1. gas-phase reaction cyclo[C(CH3)(SiH3)CHCHCHCH] → cyclo[C(CH2)CHCHCHCH] + SiH4: ωB97M-V//PBE0-D3(BJ) (remark: not checked against measurements) ΔH_rxn at 298 K 116.9 kJ mol⁻¹
2. dissociation step *CNH → *NH + *C on the (100) facet of CoSi terminated by both Co and Si: harmonic transition-state theory on RPBE//rev-vdW-DF2 decadic logarithm of the forward rate coefficient in s⁻¹ at 200 °C -12.6, decadic logarithm of the forward rate coefficient in s⁻¹ at 300 °C -8.6, decadic logarithm of the forward rate coefficient in s⁻¹ at 400 °C -5.7
3. gas-phase reaction [Pb(NEt2)2]2 → 2 Pb(NEt2)2: ωB97M-V//PBE0-D3(BJ) (remark: not checked against measurements) ΔH_298K of dissociation 151.2 kJ mol⁻¹, Gibbs free energy of reaction at 298 K and 1 bar 83 kJ mol⁻¹, Gibbs free energy of reaction at 500 K and 1 bar 36 kJ mol⁻¹, Gibbs free energy of reaction at 700 K and 1 bar -10 kJ mol⁻¹
4. regular network Si-O bond near the interface of a-InGaZnO4 with an a-SiO2 overlayer, 0.4 Å into the amorphous InGaZnO4 from interface 1, total charge 0, reaction: among the atoms of Si-O + a free H atom, a step that breaks In-O, In-O and Zn-O and forms In-O, Zn-O, Zn-O and O-H: RPBE (remark: one path at one site in one model; not checked against measurements) energy of the initial state relative to the neutral site alone and a free H atom 0.70 eV